[r²SCAN ΔSCF on r²SCAN+rVV10 geometries] α-cristobalite-type SiO₂(101) with a surface OCH₃ concentration of 4.9 × 10¹⁸ m⁻², O atom (in HO2; bonded to H and O; donating an H bond to O) of reacted O2 (turned into HO2 (with H from the slab, on C)), coverage 0.61 per nm² (remark: its lab check passed, but had no case like this; other products may be lower): initial-state part of the O 1s shift (relative to the substrate's own line) = 1.26 eV
[PBEsol ΔSCF on HSE06 geometries] SiO2 on Si0.5Ge0.5(001) strained to Si, O atom (bonded to 2 Si at 1.65 Å with an angle of 127°; 2.5 Å from the defect's centre; 1.4 Å into the Si0.5Ge0.5 from the interface) at interstitial H (charge 0; spin moment 1 μB; 0.6 Å into the amorphous SiO2 from the interface) in a stack (remark: atoms' shifts narrowly missed their lab check; one small model of the interface; the alloy is an ordered stand-in; includes a wider rearrangement of the stack; includes this model's interface dipole): initial-state part of the O 1s shift (relative to the mean line inside the amorphous SiO2 without the defect) = 0.17 eV, final-state (screening) part of the O 1s shift (relative to the mean line inside the amorphous SiO2 without the defect) = -1.48 eV
[PBEsol ΔSCF on HSE06 geometries] HfO2/SiO2 on Si0.75Ge0.25(001) strained to Si, O atom (bonded to 2 Si at 1.67 Å with an angle of 158°; 1.3 Å from the defect's centre; 0.4 Å into the Si0.75Ge0.25 from the Si0.75Ge0.25/SiO2 interface at the channel's upper face) at a Si vacancy (charge -1; spin moment 1 μB; 1.7 Å into the Si0.75Ge0.25 from the Si0.75Ge0.25/SiO2 interface at the channel's upper face) in a stack (remark: atoms' shifts narrowly missed their lab check; one small model of the interface; the alloy is an ordered stand-in; atoms move off their sites): initial-state part of the O 1s shift (relative to the same atom without the defect) = -0.22 eV, final-state (screening) part of the O 1s shift (relative to the same atom without the defect) = -0.19 eV
[r²SCAN ΔSCF on r²SCAN+rVV10 geometries] bare In0.5Ga0.5As(110), O atom (bonded to Mo, and to Ga of the surface) of intact adsorbed MoO2Cl2, coverage 0.69 per nm² (remark: not checked against measurements; the alloy is an ordered stand-in): initial-state part of the O 1s shift (relative to O bonded to Mo in gaseous MoO2Cl2) = -0.05 eV